DFT results

Cu [Fm3̄m], jump of one solute In atom into a neighboring Cu vacancy, hop length 2.53 Å, hop vector (0, 0.5, 0.5) in units of the lattice vectors a, b, c; RPBE (remark: not checked against measurements); energy barrier 0.32 eV
Ru [P6₃/mmc], jump of one solute Cu atom into a neighboring Ru vacancy, hop length 2.7 Å, hop vector (1, 1, 0) in units of the lattice vectors a, b, c; RPBE (remark: not checked against measurements); energy barrier 1.08 eV
Nb [Im-3m], jump of one solute Ge atom into a neighboring Nb vacancy, 2.86 Å jump with fractional vector 0.5, 0.5, 0.5; GGA-PBEsol (remark: not checked against measurements); energy barrier 0.65 eV
Ta [Im3̄m], jump of one solute Zn atom into a neighboring Ta vacancy, hop length 2.86 Å, hop vector (0.5, 0.5, 0.5) in units of the lattice vectors a, b, c; r²SCAN (remark: not checked against measurements); energy barrier 0.64 eV
Os1 Si1 [Pm3̄m], jump of one host Si atom into a neighboring Si vacancy, hop length 2.94 Å, hop vector (1, 0, 0) in units of the lattice vectors a, b, c; r²SCAN (remark: not checked against measurements); energy barrier 2.01 eV
W [Im3̄m], jump of one solute Fe atom into a neighboring W vacancy, hop length 2.74 Å, hop vector (0.5, 0.5, 0.5) in units of the lattice vectors a, b, c; GGA-PBEsol (remark: not checked against measurements); energy barrier 0.95 eV
Au [Fm3̄m], jump of one solute Cu atom into a neighboring Au vacancy, hop length 2.92 Å, hop vector (0, 0.5, 0.5) in units of the lattice vectors a, b, c; GGA-PBEsol (remark: not checked against measurements); energy barrier 0.53 eV
Os2Al3 [I4/mmm], jump of one host Os atom into a neighboring Os vacancy, 3.11 Å jump with fractional vector 0, -1, 0; RPBE (remark: not checked against measurements); energy barrier 3.19 eV
Al3 Ti1 [I4/mmm], jump of one host Ti atom into a neighboring Ti vacancy, D0_22 structure, jump vector (0, -1, 0) in fractional coordinates, jump length 3.83 Å; r²SCAN (remark: not checked against measurements; another atom leaves its site on the way); energy barrier 5.79 eV
Rh [Fm-3m], jump of one solute Sb atom into a neighboring Rh vacancy, 2.69 Å jump with fractional vector 0, 0.5, 0.5; RPBE (remark: not checked against measurements); energy barrier 0.76 eV
Ir [Fm3̄m], jump of one solute Ti atom into a neighboring Ir vacancy, hop length 2.72 Å, hop vector (0, 0.5, 0.5) in units of the lattice vectors a, b, c; RPBE (remark: not checked against measurements); energy barrier 1.47 eV
Al [Fm-3m], jump of one solute Ir atom into a neighboring Al vacancy, 2.83 Å jump with fractional vector 0, 0.5, 0.5; RPBE (remark: not checked against measurements); energy barrier 1.31 eV
Al1 Pd1 [P2₁3], jump of one host Pd atom into a neighboring Pd vacancy, hop length 3 Å, hop vector (0.2, -0.3, 0.5) in units of the lattice vectors a, b, c; GGA-PBEsol (remark: not checked against measurements); energy barrier 2.02 eV
Al3 Ni2 [P3̄m1], jump of one host Al atom into a neighboring Al vacancy, migration path within the Al 2d sublattice, length 2.73 Å, fractional vector [0.33, 0.67, -0.3]; GGA-PBEsol (remark: not checked against measurements); energy barrier 0.54 eV
Al3 Pd2 [P3̄m1], jump of one host Al atom into a neighboring Al vacancy, migration path within the Al 2d sublattice, length 2.86 Å, fractional vector [0.33, 0.67, -0.29]; r²SCAN (remark: not checked against measurements); energy barrier 0.78 eV
Al1 Pt1 [P2₁3], jump of one host Pt atom into a neighboring Pt vacancy, hop length 3.02 Å, hop vector (0.19, -0.31, 0.5) in units of the lattice vectors a, b, c; r²SCAN (remark: not checked against measurements); energy barrier 2.38 eV